Computed values

Crystal; Symmetry; Functional; Vzz at the Y nucleus [×10²¹ V/m²]; (Vxx − Vyy)/Vzz at the Y site; Vzz at the Ac nucleus [×10²¹ V/m²]; (Vxx − Vyy)/Vzz at the Ac site
AcYTl2S4; P2/m; r2SCAN+rVV10; 2.80; 0.26; 16.0; 0.80